Computed values

dried amorphous SiO2, with strained, exposed Si and 1.4 free OH per nm², surface O atom (bonded to Si, and to Ta of the adsorbate; 0.5 Å below the adsorbate-free surface's top heavy atom) beside reacted Ta(NMe2)5 (split into C8H24N4Ta (on O) and C2H6N (on Si)), coverage 0.69 per nm² by r²SCAN+rVV10 (remark: one small patch, and a learned potential made the glass; the surface is metastable, as it has a lower form; other products may be lower) -> d_O-Si 1.59 Å, O–Ta bond length to the adsorbate 2.04 Å
β-trisilicon tetranitride (space group P63/m, #176), Si_N-O_N pair, q = -1, point group C1 by HSE06 at r²SCAN's lattice -> smallest bond length r(O–Si) at the defect centre 1.595 Å
diamond cubic Si (space group Fd-3m), Al on Si's site next to interstitial O, charge -1, C1 but nearly Cs symmetry by PBEsol at r²SCAN's lattice -> O–Si bond length at the defect (64-site supercell, single k-point) 1.619 Å, Al–O bond length at the defect (64-site supercell, single k-point) 1.720 Å